compound	symmetry	functional	remark	result
orthorhombic AuCu9Ca2	Immm, #71	DFT (r2SCAN)	-	line resistivity at 8 nm linewidth and 300 K (square cross-section, r2SCAN) 12.6 μΩ·cm
AlBS3	Cmc21	HSE06+D3	-	enthalpy of formation -0.79 eV per atom
hexagonal V3Bi2Cs3O12(0001) surface	P63, #173	DFT (r2SCAN)	may be polar	γ_surf 0.39 J/m2
MgMoN2	P63/mmc	hybrid DFT (HSE06)	-	calculated Eg (direct) 2.38 eV